Formula, Symmetry, System, Functional, Remark, Result
Pt4Ni3Al2, "C2/m, #12", "Pd dopant on a Pt site (Pd_Pt) (next to 4 Al, 4 Ni and 4 Pt), on 1 of 16 sublattice sites", DFT-PBEsol, -, ΔE_sub 0.11 eV
CrPd9Ag2, P4/mmm, "Fe substituting for Cr, 1 in 4", DFT-PBEsol, not the ground state, ΔE_sub -0.05 eV
Pt5Ag6, "Cm, #8", -, DFT-r2SCAN, -, a-axis lattice constant 14.66 Å; unit-cell parameter b 2.795 Å; cell length c 8.704 Å
Ni3V2O8, "Cmce, #64", "Al dopant on a vanadium site (Al_V), on 1 of 4 sublattice sites", DFT-r2SCAN, -, a-axis lattice constant 5.757 Å; unit-cell parameter b 11.27 Å; cell length c 8.205 Å; average distance from the dopant site to its 4 nearest neighbors 1.803 Å; atomic volume change ΔΩ/Ω0 -2.766 %